## thermal ALD process for TaSi2 with TaCl5 as the first precursor and SiH4 as the second reactant on Si-terminated TaSi2(10-12), doses: 10 Pa for 2 s then 100 Pa for 10 s, with 5 s purges
a mean-field microkinetic model on rev-vdW-DF2 (worse than guessing on published processes) results
remark: this model missed its lab check; some by-products' volatility is assumed; saturation is unsure, as dense layers rebuild the surface; self-limited growth
net Si growth per cycle (300 °C): 2.5 atoms/nm²
net Ta growth per cycle (300 °C): 1.2 atoms/nm²

## thermal ALD of WSi2 on Si-terminated tetragonal WSi2(112) from WF6, then SiH3Cl, doses: 10 Pa for 2 s then 100 Pa for 10 s, with 5 s purges
a mean-field microkinetic model on rev-vdW-DF2 (worse than guessing on published processes) results
remark: this model missed its lab check; some by-products' volatility is assumed; saturation is unsure, as dense layers rebuild the surface; self-limited growth, off the film's composition
net Si growth per cycle (300 °C): 0.00 atoms/nm²
net W growth per cycle (300 °C): 1.0 atoms/nm²

## thermal ALD of TiSi2 on Si-terminated C54-TiSi2(111) from TiCpCl3, then SiCl4, then H2, doses: 10 Pa for 2 s then 100 Pa for 10 s then 100 Pa for 10 s, with 5 s purges
a mean-field microkinetic model on RPBE//rev-vdW-DF2 (worse than guessing on published processes) results
remark: this model missed its lab check; the model has no sink for the precursor's carbon, so any that stays limits growth; saturation is unsure, as dense layers rebuild the surface; no growth of TiSi2; that may be false, as this functional puts deposition too far uphill
net Si growth per cycle (400 °C): 0.00 atoms/nm²
net Ti growth per cycle (400 °C): 0.00 atoms/nm²

## thermal TiSi ALD on Si-terminated TiSi(210) (b < c < a) using a TiCl4/Si2H6 pulse sequence, doses: 10 Pa for 2 s then 100 Pa for 10 s, with 5 s purges
a mean-field microkinetic model on RPBE//rev-vdW-DF2 (worse than guessing on published processes) results
remark: this model missed its lab check; some by-products' volatility is assumed; no growth of TiSi; that may be false, as this functional puts deposition too far uphill
net Si growth per cycle (100 °C): 0.00 atoms/nm²
net Ti growth per cycle (100 °C): 0.00 atoms/nm²
net Si growth per cycle (200 °C): 0.00 atoms/nm²
net Ti growth per cycle (200 °C): 0.00 atoms/nm²
net Si growth per cycle (300 °C): 0.00 atoms/nm²
net Ti growth per cycle (300 °C): 0.00 atoms/nm²